Calculated properties

Crystal, Symmetry, System, Theory, Remark, Result
Bi₂Se₂S, Immm, -, r2SCAN+SOC, "The undoped crystal's own electrons and holes change the coefficient by 10 μV/K or more up to 10¹⁹ per cm³ at 300 K, up to 10²⁰ at 600 K and up to 10²⁰ at 900 K, and the second set's often at heavier doping and lower temperature too. Those values, of which some even have their sign reversed, hang on the gap, and on giving electrons and holes the same relaxation time. r2SCAN usually makes a gap too narrow. HSE06 gives these bands a gap of 0.10 eV", Seebeck coefficient along a at zero doping and T = 300 K -81 μV/K; Seebeck coefficient along a at zero doping and T = 600 K -12 μV/K; Seebeck coefficient along a at zero doping and T = 900 K 4 μV/K; Seebeck coefficient along b at zero doping and T = 300 K -5 μV/K; Seebeck coefficient along b at zero doping and T = 600 K -38 μV/K; Seebeck coefficient along b at zero doping and T = 900 K -90 μV/K
C₃H₉AlO₉, R3̄, -, r2SCAN+rVV10, -, Al-projected mean phonon frequency 425 cm⁻¹; H-projected mean phonon frequency 1662 cm⁻¹; C-projected mean phonon frequency 914 cm⁻¹; O-projected mean phonon frequency 489 cm⁻¹
Sr₂Ti₂As₂OF₂, I4/mmm, -, DFT (r2SCAN), -, elastic compliance sum S11 + S12 at 0 K 4.81 1/TPa; compliance coefficient S13 (0 K) -2.13 1/TPa; compliance coefficient S33 (0 K) 12.4 1/TPa
alpha-Mg₂V₂O₇, P2₁/c, electrons, r2SCAN+SOC, "The electrons are so heavy that they may hop rather than move in bands, which the calculation assumes", "Seebeck coefficient (1e+18 cm⁻³ doping, 300 K) -810 μV/K; Seebeck coefficient (1e+19 cm⁻³ doping, 300 K) -611 μV/K; Seebeck coefficient (1e+20 cm⁻³ doping, 300 K) -413 μV/K; Seebeck coefficient (1e+21 cm⁻³ doping, 300 K) -216 μV/K"
Ba3YPtRuO9, C2/m, -, hybrid DFT (HSE06), -, high-frequency dielectric constant 4.82; refractive index (RI) 2.19; double refraction 0.220; sub-bandgap reflectance 0.140; high-frequency polarizability α_∞ 29.7 Å³ per formula unit
Ge₂Te₂Se, Cmc2₁, -, r2SCAN+rVV10, -, bulk modulus 42 GPa
GdFeO₃, Pnma, at 600 K, r2SCAN+U, -, "κ_L,a 2.8 W m-1 K-1; lattice thermal conductivity along the b axis 3.0 W m-1 K-1; LTC along the c-axis 3.1 W m-1 K-1"
Y₂CrVO₈, F222, -, r2SCAN+U and HSE06, -, maximum thickness-shear electromechanical coupling coefficient k² 1.2 %; largest effective transverse piezoelectric coefficient of a clamped film 0.58 C m⁻²; highest piezoelectric harvester figure of merit 2.2 GPa
K₂ThSeS₂, C2/m, at 600 K, r2SCAN+rVV10, -, 50% quantile of the κ_L-weighted phonon frequency distribution 40 cm⁻¹; 90% quantile of the κ_L-weighted phonon frequency distribution 135 cm⁻¹
Rb₂BaCr₂O₈, R3̄m, -, DFT (r2SCAN), -, mean atomic volume 16.6 Å³/atom
Ti₃Rh₅, Pbam, -, DFT (r2SCAN), -, rms vibrational amplitude of Ti in the a direction at 298 K 0.073 Å; √⟨u_b²⟩ of Ti at 298 K 0.072 Å; Ti c-axis RMS displacement at 298 K 0.070 Å; rms vibrational amplitude of Rh in the a direction at 298 K 0.071 Å; √⟨u_b²⟩ of Rh at 298 K 0.070 Å; Rh c-axis RMS displacement at 298 K 0.068 Å
Sr₄Bi₂O, I4mm, -, r2SCAN+rVV10 and r2SCAN, -, maximum thickness-shear electromechanical coupling coefficient k² 18.4 %; largest effective transverse piezoelectric coefficient of a clamped film 1.26 C m⁻²; highest piezoelectric harvester figure of merit 4.4 GPa
BaAgP₃O₉, P2₁2₁2₁, -, DFT (r2SCAN), -, highest polar LO phonon frequency 1310 cm⁻¹
ZrCuSiAs-type LaZnAsO, -, holes, r2SCAN+SOC, "The undoped crystal's own electrons and holes change the coefficient by 10 μV/K or more up to 10¹⁸ per cm³ at 900 K, and the second set's often at heavier doping and lower temperature too. Those values hang on the gap, and on giving electrons and holes the same relaxation time. r2SCAN usually makes a gap too narrow. HSE06 gives these bands a gap of 1.21 eV", maximum power factor per unit relaxation time (PF/τ) at 300 K 9.1 ×10¹⁰ W/(m K² s); maximum power factor per unit relaxation time (PF/τ) at 600 K 27 ×10¹⁰ W/(m K² s); maximum power factor per unit relaxation time (PF/τ) at 900 K 46 ×10¹⁰ W/(m K² s)
HfS₂, R3̄m, -, r2SCAN+rVV10, -, closest Hf–S contact distance 2.54 Å
TmAgP₂Se₆, P3̄1c, -, r2SCAN and r2SCAN+rVV10, -, high-frequency dielectric constant 6.93; ionic contribution to the dielectric constant 4.29; refractive index (RI) 2.63; double refraction 0.469; sub-bandgap reflectance 0.202; high-frequency polarizability α_∞ 39.7 Å³ per formula unit
ScAg2, I4/mmm, -, DFT (r2SCAN), -, energy below which phonons contribute half of the electrical resistivity at 77 K 12 meV
YAu, Cmcm, -, PBEsol+SOC, -, "resistivity temperature coefficient α at 300 K 0.35 % per K; specific electrical resistance at 77 K 6.3 μΩ·cm; ρ_wire (8 nm, 300 K, best of three axes) 35 μΩ·cm; current-weighted MFP at 300 K 6.2 nm; Drude relaxation time at 300 K 12 fs; Wiedemann–Franz electronic thermal conductivity at 300 K 23 W m-1 K-1"
CaMnGe, P4/nmm, at 600 K, DFT (r2SCAN), -, κ_L along a in a single 100 nm grain 3.0 W m-1 K-1; grain-interior phonon thermal conductivity parallel to b at 100 nm grain size 3.0 W m-1 K-1; c-axis lattice thermal conductivity of a single 100 nm grain 1.7 W m-1 K-1
Ca₃ZnMnO₆, R3̄c, at 300 K, r2SCAN+U, -, third-order anharmonic force in classically sampled thermal configurations as a percent of the harmonic force 14; percent of heat-carrying phonon scattering due to four-phonon processes 9; off-diagonal contribution to lattice thermal conductivity in percent 20
Ca(SCN)2, C2/c, -, DFT (r2SCAN), -, Ca-projected mean phonon frequency 162 cm⁻¹; C-projected mean phonon frequency 763 cm⁻¹; N-projected mean phonon frequency 557 cm⁻¹; S-projected mean phonon frequency 238 cm⁻¹
Ca2PtSnO6, P21/c, holes, HSE06+SOC, -, maximum power factor per unit relaxation time (PF/τ) at 300 K 6.5 ×10¹⁰ W/(m K² s); maximum power factor per unit relaxation time (PF/τ) at 600 K 15 ×10¹⁰ W/(m K² s); maximum power factor per unit relaxation time (PF/τ) at 900 K 18 ×10¹⁰ W/(m K² s)
Cs2TlCl5, Pnma, -, r2SCAN and r2SCAN+rVV10, has imaginary modes, low-frequency dielectric constant 8.7
Sr₂AlGeP, P2₁/m, at 600 K, r2SCAN+rVV10, -, median group velocity v_g of the heat carriers in the most thermally resistive direction 1.5 km/s; median lifetime of phonons carrying heat along the worst-conducting direction 7.5 ps